Compound  Method  Rhodium-chlorine distance in the activated complex (bond being broken) [Å]  Magnitude of the imaginary frequency at the transition state in the rigid-slab approximation [cm-1]  Bader charge on the adsorbate in the transition state (net) [e]  Zero-point vibrational energy correction to the forward reaction barrier [eV]
bond scission of adsorbed RhCl2 that gives RhCl* and Cl* on rhodium (100)  rev-vdW-DF2  3.32  39  -0.61  -0.02